Simulation summary

With ωB97M-V//ωB97X-D3(BJ), we obtain for gaseous WF3Cl (name: chlorotrifluorotungsten) a W 5d character of the excess-electron orbital in the relaxed anion of 77 %, a Cl 3p character of the excess-electron orbital in the relaxed anion of 9 %, a F 2p character of the excess-electron orbital in the relaxed anion of 7 %, a W 6s character of the excess-electron orbital in the relaxed anion of 4 % and a √⟨r²⟩ of the excess-electron orbital at the anion's equilibrium structure of 1.4 Å.
Calculations on gaseous WHCl2 (name: dichlorohydridotungsten) with ωB97M-V//ωB97X-D3(BJ) yield a W 5d character of the excess-electron orbital in the relaxed anion of 76 %, a Cl 3p character of the excess-electron orbital in the relaxed anion of 18 % and a √⟨r²⟩ of the excess-electron orbital at the anion's equilibrium structure of 1.6 Å.
Calculations on gaseous WO2H2 (name: dihydridodioxotungsten) with ωB97M-V//ωB97X-D3(BJ) yield a W 5d character of the excess-electron orbital in the relaxed anion of 76 %, an O 2p character of the excess-electron orbital in the relaxed anion of 12 %, a H 1s character of the excess-electron orbital in the relaxed anion of 4 %, a fraction of the relaxed anion's excess-electron orbital outside the occupied free-atom shells of 4 % and a √⟨r²⟩ of the excess-electron orbital at the anion's equilibrium structure of 1.5 Å.
With ωB97M-V//ωB97X-D3(BJ), we obtain for gaseous WBr5 (name: tungsten pentabromide) a W 5d character of the excess-electron orbital in the relaxed anion of 67 %, a Br 4p character of the excess-electron orbital in the relaxed anion of 31 % and a √⟨r²⟩ of the excess-electron orbital at the anion's equilibrium structure of 1.8 Å.
Calculations on gaseous WOBr2 (name: dibromooxotungsten) with ωB97M-V//ωB97X-D3(BJ) yield a W 5d character of the excess-electron orbital in the relaxed anion of 68 %, a W 6s character of the excess-electron orbital in the relaxed anion of 29 % and a √⟨r²⟩ of the excess-electron orbital at the anion's equilibrium structure of 1.6 Å.
Calculations on gaseous WSF2 (name: difluorosulfidotungsten) with ωB97M-V//ωB97X-D3(BJ) yield a W 5d character of the excess-electron orbital in the relaxed anion of 62 %, a W 6s character of the excess-electron orbital in the relaxed anion of 36 % and a √⟨r²⟩ of the excess-electron orbital at the anion's equilibrium structure of 1.6 Å.
With ωB97M-V//ωB97X-D3(BJ), we obtain for gaseous WEtF5 (name: ethylpentafluorotungsten) a W 5d character of the excess-electron orbital in the relaxed anion of 70 %, a F 2p character of the excess-electron orbital in the relaxed anion of 21 %, a fraction of the relaxed anion's excess-electron orbital outside the occupied free-atom shells of 5 % and a √⟨r²⟩ of the excess-electron orbital at the anion's equilibrium structure of 1.4 Å.